Task: estimate the MACE-MPA-0 (machine-learned potential) result for WCoCuAl (P4mm, no. 99) (remark: doubtful: it relaxed to a cell whose proportions differ from the given one's by over 8%).
Answer: volume per atom 13 Å^3/atom